compound  symmetry  case  functional  remark  result
PtS  P4<sub>2</sub>/mmc  Be at the Pt position, on 1 of 16 sublattice sites  GGA-PBEsol  -  energy of substitution -0.10 eV
AuCu<sub>5</sub>Ga<sub>2</sub>  I4/mmm  neutral Au antisite on the Ga site, 32-atom supercell, referenced to the pure elements  r²SCAN  doubtful  ΔE<sub>f</sub> 0.23 eV
Cu<sub>2</sub>Ga<sub>7</sub>Y<sub>3</sub>  C2/m  Zn at the Ga position (7-fold site), on 1 of 21 sublattice sites  GGA-PBEsol  -  near-Fermi-level density of states (DOS, window half-width ≈ 0.4 eV) 0.353 states/eV per atom
AlGaNSb (010)  Cc  7.5 Å slab  MS1  -  theoretical direct gap E<sub>g</sub>,dir 0.800 eV
Lu<sub>2</sub>MgO<sub>6</sub>Ti  R-3  -  MACE-MPA-0 (machine-learned potential)  -  ΔE<sub>f</sub> -3.40 eV per atom
Ca5Mg  P4/mmm  -  MEAM (force field)  -  elastic stiffness coefficient c<sub>44</sub> 11.87 GPa; isotropic Poisson ratio (VRH) 0.295; longitudinal wave velocity of the polycrystalline aggregate 4.636 km/s; polycrystalline transverse sound velocity 2.501 km/s; θ<sub>D</sub> from the mean sound velocity 244.9 K
AuMoV<sub>2</sub>  -  (100) surface slab, about 9 Å thick, orientation given in the ordered crystal's axes, with copper in place of the outermost gold  GGA-PBEsol  -  average nearest-neighbour interatomic distance 2.540 Å; geometric thickness (center to center of the outermost atoms) 7.748 Å; nearest-neighbour separation between a substitutional atom and the host film 2.521 Å
Ag<sub>3</sub>Au<sub>2</sub>Pd<sub>2</sub> (001)  C2/m  12.5 Å slab  r2SCAN+SOC  -  near-Fermi-level density of states (DOS, window half-width ≈ 0.2 eV) 0.273 states/eV per atom
Cs<sub>2</sub>F<sub>6</sub>FeRb  Fm-3m  -  HISS  -  theoretical energy separation between the highest filled and lowest empty states 6.481 eV; max. atomic spin moment m<sub>s</sub> 4.328 Bohr magnetons
In<sub>4</sub>P<sub>3</sub>Sb  P1  neutral In vacancy (site 2 of 4), 32-atom supercell, referenced to the pure elements  HSE  doubtful: it includes the strain energy of another functional's geometry  ΔE<sub>f</sub> 2.85 eV
BiGa<sub>8</sub>Se<sub>7</sub>  Aem2  far configuration  r2SCAN+D3(BJ)  doubtful: the cell, or its vacuum, may be too small for this result  pair association energy (negative favors association) -0.031 eV
Mg6Si2N  Fm-3m  -  optPBE-vdW  -  near-Fermi-level density of states (DOS, window half-width ≈ 0.4 eV) 0.354 states/eV per atom
Au<sub>3</sub>CaSn<sub>3</sub> (010)  P2<sub>1</sub>/m  4.7 Å slab  r2SCAN+SOC  doubtful  near-Fermi-level density of states (DOS, window half-width ≈ 0.2 eV) 0.290 states/eV per atom
C<sub>4</sub>Ti<sub>2</sub>V<sub>3</sub>  C2/m  -  r²SCAN  -  near-Fermi-level density of states (DOS, window half-width ≈ 0.2 eV) 0.415 states/eV per atom
As<sub>2</sub>Sc<sub>3</sub>  Pnma  P at the As position (7-fold site), on 1 of 16 sublattice sites  r²SCAN  -  lattice constant a 7.127 Å; b lattice parameter 3.875 Å; cell parameter along the c axis 14.74 Å; average nearest-neighbor distance at the 7-coordinate dopant site 2.697 Å; volumetric strain based on volume per atom -0.507 %
AsGaInP  P222<sub>1</sub>  Sb at the As position, on 1 of 8 sublattice sites  HSE  -  theoretical widest band gap in the vicinity of the Fermi level 1.032 eV; theoretical energy separation between the highest filled and lowest empty states 1.032 eV